Simulation summary

crystal & space group & case & expt. & functional & result \\
\hline
La2CoBi4 & P-4m2 & - & - & r²SCAN & theoretical density 9.20 g cm⁻³; decomposition energy (negative if stable) 93 meV atom⁻¹; E_coh per atom 3.76 eV/atom; density of states at the Fermi energy 0.41 per eV per atom \\
CaFe6O10 & P-1 & - & - & r2SCAN+U & theoretical density 4.44 g cm⁻³; decomposition energy (negative if stable) 24 meV atom⁻¹ \\
Mg12Ni3O16 & I4/mmm & - & - & r2SCAN+U & theoretical density 4.11 g cm⁻³; decomposition energy (negative if stable) 19 meV atom⁻¹ \\
Zn2TiMoN4 & P63/mmc & - & - & r²SCAN & theoretical density 6.51 g cm⁻³; decomposition energy (negative if stable) 103 meV atom⁻¹; E_coh per atom 4.73 eV/atom; density of states at the Fermi energy 0.29 per eV per atom \\
Ca6La4Fe4Nb4As3PN12S2 & Amm2 & - & - & GGA-PBEsol & theoretical density 5.54 g cm⁻³; decomposition energy (negative if stable) 45 meV atom⁻¹; density of states at the Fermi energy 0.24 per eV per atom \\
Nb5Sn3 & I4/mcm & - & - & r²SCAN & theoretical density 8.82 g cm⁻³; decomposition energy (negative if stable) 10 meV atom⁻¹; E_coh per atom 5.43 eV/atom; density of states at the Fermi energy 0.46 per eV per atom \\
AuInGa2O6 & P2/m & - & - & r²SCAN & theoretical density 8.08 g cm⁻³; decomposition energy (negative if stable) 84 meV atom⁻¹; E_coh per atom 4.32 eV/atom \\
NbV2Se2 & P-3 & - & - & r2SCAN+rVV10 & theoretical density 6.37 g cm⁻³; decomposition energy (negative if stable) 519 meV atom⁻¹; E_coh per atom 4.74 eV/atom; density of states at the Fermi energy 0.47 per eV per atom \\
MgC2 & P6/mmm & - & MgC2 (tetragonal, ThC2 type): density = 2.07 g/cm³ (X-ray) & r²SCAN & theoretical density 1.72 g cm⁻³; E_coh per atom 5.09 eV/atom; density of states at the Fermi energy 0.246 per eV per atom \\
CrMnAsF & P42/nmc & - & - & r2SCAN+rVV10 & theoretical density 5.56 g cm⁻³; decomposition energy (negative if stable) 86 meV atom⁻¹; E_coh per atom 4.02 eV/atom; density of states at the Fermi energy 0.07 per eV per atom \\
Zr2N2Te & P63/mmc & - & - & r2SCAN+rVV10 & theoretical density 6.76 g cm⁻³; E_coh per atom 6.52 eV/atom; density of states at the Fermi energy 0.091 per eV per atom \\
BaSn2AsN & P21/c & - & - & r²SCAN & theoretical density 5.86 g cm⁻³; decomposition energy (negative if stable) 268 meV atom⁻¹; E_coh per atom 3.54 eV/atom \\
BaMnSc2S5 & Pmc21 & - & - & r²SCAN & theoretical density 3.61 g cm⁻³; decomposition energy (negative if stable) 12 meV atom⁻¹; E_coh per atom 5.16 eV/atom \\
Y2PtSe4 & P4/mmm & - & - & r2SCAN+rVV10 & theoretical density 6.76 g cm⁻³; decomposition energy (negative if stable) 197 meV atom⁻¹; E_coh per atom 5.14 eV/atom; density of states at the Fermi energy 0.11 per eV per atom \\
Mn2IrAl & Pmmn & - & - & r²SCAN & theoretical density 9.79 g cm⁻³; decomposition energy (negative if stable) 9 meV atom⁻¹; E_coh per atom 4.84 eV/atom; density of states at the Fermi energy 0.49 per eV per atom \\
Fe7CoRh6 & R-3 & - & - & r²SCAN & theoretical density 9.64 g cm⁻³; decomposition energy (negative if stable) 10 meV atom⁻¹; E_coh per atom 5.22 eV/atom; density of states at the Fermi energy 0.81 per eV per atom \\
Zn3N2 & P63/mmc & - & Zn3N2 (cubic D5_3 type, Ia-3): density = 6.22 g/cm³ & r²SCAN & theoretical density 6.40 g cm⁻³; E_coh per atom 2.81 eV/atom; density of states at the Fermi energy 0.004 per eV per atom \\
CuAuGe & F-43m & - & - & r²SCAN & theoretical density 10.39 g cm⁻³; decomposition energy (negative if stable) 176 meV atom⁻¹; E_coh per atom 3.59 eV/atom; density of states at the Fermi energy 0.38 per eV per atom \\
Al6ON3 & P3m1 & - & - & r²SCAN & theoretical density 2.78 g cm⁻³; decomposition energy (negative if stable) 263 meV atom⁻¹; E_coh per atom 5.14 eV/atom; density of states at the Fermi energy 0.13 per eV per atom \\
Ba4Sc2Cr4HfV2As2O8 & P4/mmm & - & - & r²SCAN & theoretical density 6.17 g cm⁻³; decomposition energy (negative if stable) 62 meV atom⁻¹; E_coh per atom 5.52 eV/atom; density of states at the Fermi energy 0.22 per eV per atom \\
AlOF & Pmn21 & - & - & r²SCAN & theoretical density 3.67 g cm⁻³; decomposition energy (negative if stable) 89 meV atom⁻¹; E_coh per atom 5.91 eV/atom \\
skutterudite RhSb3 & - & spin-restricted & RhSb3 (CoAs3 type, Im-3): density = 7.96 g/cm³ (bracketed value, consistent with X-ray cell) & r2SCAN+rVV10 & theoretical density 7.79 g cm⁻³; E_coh per atom 3.99 eV/atom; density of states at the Fermi energy 0.003 per eV per atom \\
Ba5C2F2 & Cm & - & - & r²SCAN & theoretical density 4.00 g cm⁻³; E_coh per atom 4.44 eV/atom; density of states at the Fermi energy 0.16 per eV per atom \\
CaRu2O4 & Pnma & - & - & r²SCAN & theoretical density 6.65 g cm⁻³; decomposition energy (negative if stable) 101 meV atom⁻¹; E_coh per atom 5.36 eV/atom \\
Na2SrNi2O6 & C2/c & - & - & r2SCAN+U & theoretical density 4.47 g cm⁻³ \\
BiNi2MoO4NF2 & Cm & - & - & r2SCAN+rVV10 & theoretical density 6.82 g cm⁻³; decomposition energy (negative if stable) 226 meV atom⁻¹; E_coh per atom 4.74 eV/atom \\
CuSc2TaN4 & P21/c & - & - & r²SCAN & theoretical density 6.77 g cm⁻³; decomposition energy (negative if stable) 40 meV atom⁻¹; E_coh per atom 6.36 eV/atom \\
CrVO4 & Pmn21 & - & - & r2SCAN+U & theoretical density 4.64 g cm⁻³; decomposition energy (negative if stable) 44 meV atom⁻¹ \\
Zr9C & P63/mmc & - & - & r²SCAN & theoretical density 6.38 g cm⁻³; decomposition energy (negative if stable) 28 meV atom⁻¹; E_coh per atom 6.08 eV/atom; density of states at the Fermi energy 0.68 per eV per atom \\
Cr2FeP3 & Pnma & - & - & r²SCAN & theoretical density 5.42 g cm⁻³; decomposition energy (negative if stable) 47 meV atom⁻¹; E_coh per atom 4.12 eV/atom; density of states at the Fermi energy 0.16 per eV per atom \\
SrY2NiO5 & C2/c & - & - & r2SCAN+U & theoretical density 5.59 g cm⁻³; decomposition energy (negative if stable) 45 meV atom⁻¹ \\
CrAg & P4/nmm & - & - & r²SCAN & theoretical density 8.69 g cm⁻³; decomposition energy (negative if stable) 31 meV atom⁻¹; E_coh per atom 3.15 eV/atom; density of states at the Fermi energy 0.22 per eV per atom \\